Computed values

Compound	Symmetry	Case	Theory	Remark	Result
CoPtNi₂Si₄	Pm	+2% strain along [001], no Poisson relaxation	r2SCAN	-	DOS near EF (about ±0.2 eV) 0.274 states/eV per atom; energy relative to the unstrained structure 4.395 meV/atom; σ (uniaxial, tension positive) 5.675 GPa
ordered TiSe₀.₅S₀.₅	Imm2	(100) in-plane biaxial strain of +0.75%	r2SCAN+SOC	doubtful	DOS near EF (about ±0.2 eV) 0.172 states/eV per atom
Fe₂CoNi	Fm3̄m	at 3 GPa	revPBE	-	DOS near EF (about ±0.2 eV) 1.436 states/eV per atom; average vF 2.045 10⁵ m/s; near-EF spin polarization -80.32 %; maximum local spin moment 2.740 μB
monoclinic titanium monoxide	-	-	revPBE	-	DOS near EF (about ±0.2 eV) 0.386 states/eV per atom
Fe₆AlSbN₂	I4̄2m	using the Fe₆AlAsN₂ cell parameters	PBEsol	doubtful: the cell's symmetry or starting geometry may have kept it from a lower structure	DOS near EF (about ±0.2 eV) 0.747 states/eV per atom; near-EF spin polarization 20.69 %; maximum local spin moment 0.664 μB
NiAs-type CuSn	-	-	r2SCAN	-	DOS near EF (about ±0.2 eV) 0.299 states/eV per atom; average vF 11.76 10⁵ m/s
TaMoSeTe₃	-	2D form, +2% in-plane uniaxial strain perpendicular to the shortest lattice vector	PBEsol	-	DOS near EF (about ±0.2 eV) 0.810 states/eV per atom; energy relative to the unstrained structure 3.118 meV/atom; uniaxial stress (tension positive) 1.485 N/m
C₂Si₃	Cm	-	PBE	-	DOS near EF (about ±0.2 eV) 0.114 states/eV per atom